{"compound": "amorphous InGaZnO4 of low density (5.53 g/cm³)", "system": "O atom (bonded to 3 In and 1 Zn; 3.54 Å from the defect) at interstitial H (charge -1; as a hydroxyl; nearest metals Zn at 2.4 Å, Zn at 2.5 Å, Zn at 2.6 Å, In at 3.3 Å and Ga at 3.4 Å)", "method": "r²SCAN", "remark": "not checked against measurements; a learned potential made the glass; it may ionize in a larger cell; metals trap two of the electrons, and in HSE06 such forms are almost never as stable as charge +1; includes a lasting rearrangement of the glass; without the cell's charged background, about 0.2 eV higher per unit of positive charge; with the core hole its sign may differ", "initial-state O 1s binding-energy shift (relative to its element's mean in the defect-free film) [eV]": 0.06, "initial-state O 1s binding-energy shift (relative to the same atom without the defect) [eV]": 0.03}